Calculated properties

At the r²SCAN level, rhombohedral NiCuAl2 [R3m, No. 160] (on the lattice of NiAgAl2) (remark: doubtful) shows an electronic DOS in a window of about ±0.2 eV centered on the Fermi energy of 0.485 states/eV per atom. At the WC level, cubic LaFeTe3 [Pm-3m, No. 221] shows a magnetic moment per atom of 0.55 μB per atom. At the GW (G0W0@PBEsol) level, orthorhombic Ba2TiSnO6 [Pmm2, No. 25] (+1.5% uniaxial strain along [001]) shows a calculated VBM–CBM gap of 3.14 eV. At the MACE-MPA-0 (machine-learned potential) level, ScCuOTe [Pmm2] (remark: doubtful: it relaxed to a cell whose proportions differ from the given one's by over 8%; without LO-TO splitting) shows a highest phonon wavenumber at q = 0 (without LO–TO splitting) of 419 1/cm. As measured, HfO2 (amorphous) has a band gap of 5.7 eV (electron energy loss spectroscopy). According to GW (G0W0@PBE), cubic hafnium oxide [Fm-3m, No. 225] has a calculated VBM–CBM gap of 5.06 eV. At the PBEsol+D3(BJ) level, Cd2Zn2S3Se [P3m1] shows a calculated VBM–CBM gap of 0.71 eV. At the GGA-PBEsol level, hexagonal AuNi3In2 [P-6m2, No. 187] (remark: doubtful) shows an electronic DOS in a window of about ±0.2 eV centered on the Fermi energy of 0.541 states/eV per atom. At the GGA-PBEsol level, InGa2Bi3 [P3m1] (-0.8% biaxial strain in the (0001) plane) shows a strain perpendicular to the (0001) plane of 0.613 %. At the GGA-PBEsol level, monoclinic ordered Al0.625In0.125Ga0.25Sb0.25As0.75 [Pm, No. 6] shows an a-axis length of 5.828 Å, a unit-cell parameter b of 4.140 Å, a unit-cell edge length c of 16.56 Å, a crystal density of 4.499 g/cm³, a mean nearest-neighbour distance of 2.492 Å and an angle between the a and c axes of the conventional cell of 90.18 deg. At the PBE0 level, tetragonal lead titanate (+1.6% uniaxial strain along [001]) shows a calculated VBM–CBM gap of 3.97 eV. According to LAK, cubic YNb [Pm-3m, No. 221] has a formation energy of 0.66 eV atom⁻¹. According to GLLB-SC, a two-dimensional structure of ordered W0.5Mo0.5S1.5Se0.5 (+0.8% uniaxial strain in its plane, at right angles to a shortest lattice vector) has an electron effective mass of 0.37 m_0. According to r²SCAN, zinc blende gallium bismuthide [F-43m, No. 216] (+0.8% uniaxial strain along [001]) has a cell volume per atom of 32.2 Å³/atom. At the PET-OMAD-S (machine-learned potential) level, monoclinic Hf6CN3 [Pm, No. 6] shows a B_0 of 188 GPa. At the BLYP level, Ga2Al2P3Sb [Pm] (remark: doubtful: it includes the strain energy of another functional's geometry) shows a formation energy of -0.51 eV atom⁻¹. At the GGA-PBEsol level, cubic TmNiP [F-43m, No. 216] shows an electronic DOS in a window of about ±0.2 eV centered on the Fermi energy of 3.024 states/eV per atom, a mean magnitude of the group velocity on the Fermi surface of 0.523 10⁵ m/s, a spin polarization near the Fermi level of -91.69 % and a largest single-site spin moment (m_max) of 1.550 μ_B. At the GGA-PBEsol level, CrMnTe2 [P-3m1] (on the lattice of CrFeTe2) shows a mean nearest-neighbour distance of 2.664 Å and a mean distance d_avg of the 8 nearest atoms from the Mn site of 2.664 Å. At the GGA-PBE level, a two-dimensional structure of VSe2 (vanadium diselenide) (-3% uniaxial strain along a shortest lattice vector) shows a mean nearest-neighbour distance of 2.481 Å, a geometric thickness (center to center of the outermost atoms) of 3.190 Å, a minimum first-shell distance around V of 2.481 Å, a longest V–neighbour distance in the first coordination sphere of 2.505 Å and a lateral strain ε_lat (in-plane) of 0.560 %. According to LDA (VWN), WSi2 [Fm-3m] (remark: doubtful: it includes the strain energy of another functional's geometry) has an energy relative to the P6222 phase of 835.2 meV per atom. According to GGA-PBE, α-sodium alanate (-4.5% biaxial strain in the (001) plane, other dimensions held) has a total energy per atom referenced to zero strain of 9.519 meV per atom and a mean in-plane stress σ_∥ (positive = tensile) of -3.048 GPa. At the PET-OMat-S (machine-learned potential) level, Hg2BeTe3 [Imm2] shows a lowest optical-branch frequency at the BZ center (negative for an imaginary mode) of 24.32 1/cm. When GaN (P63mc) is measured, the band gap is 3.4 eV (2H). At the r²SCAN level, hexagonal gallium nitride shows a calculated VBM–CBM gap of 2.35 eV. According to GGA-PBEsol, orthorhombic CrMnSi2 [Pmn21, No. 31] (on the lattice of TiMnSi2) has a largest single-site spin moment (m_max) of 1.635 μ_B. According to HSE06@PBE, monoclinic InAl5N6 [Cm, No. 8] has a calculated VBM–CBM gap of 3.92 eV.